Calculations on a Ga atom (neighbours O at 1.85, 1.86 and 1.91 Å; H at 1.54 Å; nearest metal Zn at 3.01 Å; 1.54 Å from the defect) at an O vacancy holding one H (charge -1; as H on metal; the missing O was bonded to 1 In, 1 Ga and 1 Zn; nearest metals Ga at 2.1 Å, Zn at 2.3 Å, Zn at 3.1 Å, In at 3.4 Å and Zn at 3.5 Å) in non-crystalline In–Ga–Zn oxide with [In]:[Ga]:[Zn] = 1:3:6 with HSE06 on r2SCAN geometries (remark: such values missed their lab check; a learned potential made the glass; it may ionize in a larger cell; metals trap two of the electrons, and in HSE06 such forms are almost never as stable as charge +1) yield a NQCC C_Q for Ga-71 of -28.9 MHz and an electric-field-gradient (EFG) asymmetry η of 0.59.